Calculated properties

| Formula | Space group | Case | Method | Remark | Result |
|---|---|---|---|---|---|
| I$_2$Mg$_2$Se | No. 166 | isolated sheet, layer number N = 1 | rMS-RPBEl | - | calculated E$_{gap}$ 3.2 eV |
| MoGe2 | P6222 | (11-20) surface, 8.8 Å film | PET-OMat-S (machine-learned potential) | - | surface energy 1.2 J/m2 |
| La2AsSb | P63/mmc | neutral La vacancy, 32-atom cell, from the pure elements | GGA-PBEsol | - | formation enthalpy 5.4 eV |
| (110) TiV$_3$ surface | No. 63 | film 9.9 angstroms in thickness | MS1 | - | WF 3.4 eV |
| MnRh2S4 | I41/amd | Pt substituting for Rh, 1 in 8 | r2SCAN+rVV10 | - | calculated width of the largest electronic gap close to E$_F$ 0.527 eV; calculated electronic gap between occupied and empty levels 0.000 eV |
| AlAs$_3$In$_2$ | No. 4 | - | HSE06 | - | calculated width of the largest electronic gap close to E$_F$ 1.134 eV; calculated electronic gap between occupied and empty levels 1.134 eV |
| (0001) PdRh surface | No. 164 | film 8.9 angstroms in thickness | PET-OMat-S (machine-learned potential) | - | surface energy 1.2 J/m2 |
| Ba$_2$GaInO$_5$ | No. 46 | - | GGA-PBEsol | - | lattice parameter a 15.45 angstrom; length of lattice vector b 6.115 angstrom; lattice parameter c 5.913 angstrom |
| Co$_2$Ir | No. 187 | - | GGA-PBEsol | not the ground state | mean atomic volume 12 Å³ per atom |
| CoTi2Si2 | P4/mbm | (100) surface, 8.8 Å film | HSE06 | doubtful: it includes the strain energy of another functional's geometry | surface energy 2.6 J/m2 |
| BBe$_4$ | No. 129 | neutral vacant Be site (Va$_\text{Be}$) (11-fold site), 40-site supercell | HSE12s | - | density of electronic states g(E) within roughly 0.4 eV on either side of the Fermi level 0.095 states/eV per atom |
| Cs$_3$O$_4$Re | No. 44 | Ru at the Re position (Ru$_\text{Re}$), substituted fraction x = 1/4 | GGA-PBEsol | - | calculated width of the largest electronic gap close to E$_F$ 0.636 eV; calculated electronic gap between occupied and empty levels 0.636 eV |
| AlB2-type B$_2$V | - | neutral vacant B site (Va$_\text{B}$), in the boron-rich limit, using a cell of 24 atoms | rSCAN | doubtful: it includes the strain energy of another functional's geometry | formation enthalpy 1.0 eV |
| (100) As$_2$BaCaCd surface | No. 36 | film 8.8 angstroms in thickness | LDA | - | valence band maximum below the vacuum level 4.0 eV |
| La12AgAl3 | P4/mmm | neutral La vacancy (site 2 of 5), 32-atom cell, from the pure elements | PET-OMat-S (machine-learned potential) | doubtful: the cell's symmetry or starting geometry may have kept it from a lower structure | formation enthalpy 1.0 eV |
| HgS$_3$Zn$_2$ | No. 36 | - | r2SCAN+D4 | - | ΔE$_f$ -0.8 eV atom⁻¹ |
| K$_2$S$_3$SeSrZn$_2$ | No. 8 | - | r²SCAN | - | effective mass of electrons 0.29 m_0 |
| Al$_7$As$_3$P$_4$ | No. 1 | neutral vacant P site (Va$_\text{P}$) (site 2 of 2), 28-site supercell | revM06 | doubtful | calculated width of the largest electronic gap close to E$_F$ 1.554 eV |
| La2Co2Si | R-3m | neutral La vacancy, 35-atom cell, from the pure elements | r²SCAN | - | formation enthalpy 2.3 eV |
| (101) Cu$_2$MgZn$_4$ surface | No. 139 | film 7.7 angstroms in thickness | r²SCAN | - | WF 4.5 eV |
| Cs$_2$Ni$_3$S$_4$ | No. 69 | - | LDA | - | calculated E$_{gap}$ 0.8 eV |
| Au5Zn2Ga2 | C2/m | (001) surface, 10.5 Å film | HSEsol | - | calculated E$_{gap}$ 0.0 eV |
| CoFeGaHf | No. 216 | Ir at the Co position (Ir$_\text{Co}$), substituted fraction x = 1/8 | PBEsol+SOC | - | density of electronic states g(E) within roughly 0.4 eV on either side of the Fermi level 0.493 states/eV per atom |
| La2Cu6P3 | P-62m | (10-10) surface, 12.4 Å film | HSE06 | - | WF 2.7 eV |
| Cu$_3$InO$_6$ | No. 65 | Ag at the Cu position (Ag$_\text{Cu}$) (4-fold site), substituted fraction x = 1/9 | r²SCAN | - | density of electronic states g(E) within roughly 0.4 eV on either side of the Fermi level 0.184 states/eV per atom; spin polarization around the Fermi energy -16.32 %; net spin magnetisation per cell 11.85 Bohr magnetons; largest local magnetic moment (spin contribution) 0.974 Bohr magnetons |
| PtCuAl4 | C2/m | (001) surface, 7.0 Å film | HSE06 | doubtful: it includes the strain energy of another functional's geometry | surface energy 1.9 J/m2 |
| (10$\bar{1}$0) CuTe$_2$Zr$_6$ surface | No. 189 | film 6.6 angstroms in thickness | HSE06 | - | WF 3.6 eV |
| Au$_8$Pd$_3$ | No. 12 | - | PET-MAD-S 1.6 (machine-learned potential) | - | mean atomic volume 17 Å³ per atom |
| TiRuAgAl | I-4m2 | (100) surface, 3.7 Å film | HSEsol | - | calculated E$_{gap}$ 0.0 eV |
| (11$\bar{2}$0) Cl$_6$Mn$_2$Pb surface | No. 162 | film 12.9 angstroms in thickness | r²SCAN | - | mean NN distance 2.514 angstrom; film thickness measured between the outermost atomic centers 12.13 angstrom; minimum interatomic distance 2.423 angstrom |
| MoPb3O8 | Immm | - | r²SCAN | - | mean atomic volume 14 Å³ per atom |
| InPd | No. 221 | Si at the Pd position (Si$_\text{Pd}$), substituted fraction x = 1/16 | r²SCAN | - | lattice parameter a 3.278 angstrom; average distance from the dopant site to its 8 nearest neighbors 2.898 angstrom; lattice volume change on a per-atom basis 0.944 % |